With rev-vdW-DF2, we obtain for the band of the scissor of CH2 bonded to two C (2 modes per cell) at the reacting site after the step Ru(chd)(CO)3 → Ru(chd)(CO)2* + CO (chd = 1,3-cyclohexadiene) on (0001) surface of β-Si3N4 bearing 6.0 NH2 and 6.0 NH per square nanometer (1.5 nm² cell) (remark: not checked against measurements; the product may have lower forms) an IR band intensity per simulation cell (electric field along the surface normal) of 1.1 km/mol.
With r2SCAN+rVV10, we obtain for the band of the antisymmetric stretch of H bonded to two Si (one mode per cell) at the reacting site after the step Si2H6(g) → Si2H5* + H* (at the two atoms of one dimer (bare Si and bare Ge)) on bare Si(001)-2×1 (2.4 nm² cell) (remark: not checked against measurements; the product may have lower forms) an IR band intensity per simulation cell (electric field along the surface normal) of 100 km/mol.
With r2SCAN+rVV10, we obtain for the band of the O-H stretch of weakly hydrogen-bonded OH bonded to Si (one mode per cell) at the reacting site before the step O-SiMe3* + GaMe3 → O-GaMe2* + SiMe4 (earlier: SiMe3(NMe2) binds at O-H and loses NMe2 as HNMe2) on (101)-oriented alpha-cristobalite SiO2 with 4.9 Q3 Si-OH surface sites per nm² (1.6 nm² cell) (remark: not checked against measurements) an IR band intensity per simulation cell (electric field along the surface normal) of 1.7 km/mol.
Calculations on the band of the Mo-O stretch of O bonded to two Hf and Mo (mixed with the symmetric Hf-O stretch of O bonded to two Hf and Mo; one mode per cell) at the reacting site before the step O-MoF5* + H2O → O-MoF4(OH)* + HF (earlier: MoF6 binds at O-H and loses F as HF) on hydroxylated (-111) surface of monoclinic HfO2 with 2.3 terminal OH/nm² and 2.3 bridging OH/nm² (1.3 nm² cell) with DFT-PBEsol (remark: not checked against measurements; other bonds also changed, which the equation doesn't show; rough, from few k-points) yield an infrared band strength per cell, summed over the two in-plane axes of 55 km/mol.
Calculations on the band of the symmetric B-Cl stretch of Cl bonded to B and Ru (mixed with the Ru-B stretch of B bonded to two Cl and three Ru; one mode per cell) at the reacting site after the step BCl3 → BCl2* + Cl* on bare Ru(0001) (1.0 nm² cell) with r2SCAN+rVV10 (remark: not checked against measurements; the product may have lower forms) yield an IR band intensity per simulation cell (electric field along the surface normal) of 2.6 km/mol.
With DFT-PBEsol, we obtain for the band of the antisymmetric C-H stretch of CH3 bonded to N (the 2nd highest in wavenumber of 3 such; 3 modes per cell) at the reacting site after the step Si-H* + Hf(NMe2)4 → Si-Hf(NMe2)3* + HNMe2 on H-terminated 4H-SiC(0001) (one H per surface Si atom) (1.0 nm² cell) (remark: not checked against measurements; the product may have lower forms; rough, from few k-points) an infrared band strength per cell, summed over the two in-plane axes of 48 km/mol.
With rev-vdW-DF2, we obtain for the band of the Ge-O stretch of OH bonded to Ge (3 modes per cell) at the reacting site after the step O-H* + SiMe3(NMe2) → O-SiMe3* + HNMe2 on OH/H-terminated Ge(100)-(2×1) (one of each per dimer, all OH on the same side of the dimer row) (1.3 nm² cell) (remark: not checked against measurements; the product may have lower forms) an IR band intensity per simulation cell (electric field along the surface normal) of 44 km/mol.